DFT results

LAK ΔSCF on r2SCAN geometries gives a Zn atom (neighbours O at 1.88, 1.88 and 1.89 Å; nearest metal Zn at 3.07 Å; 2.21 Å from the defect) at an O vacancy (charge +2; the missing O was bonded to 2 In and 2 Zn; nearest metals Zn at 2.2 Å, In at 2.3 Å, In at 2.4 Å, Zn at 2.5 Å and Zn at 3.4 Å) in amorphous InGaZnO4 (remark: not checked against measurements; a learned potential made the glass; without the cell's charged background, about 0.2 eV higher per unit of positive charge) a core-level Zn 2p binding-energy shift (relative to its element's mean in the defect-free film) of 0.45 eV.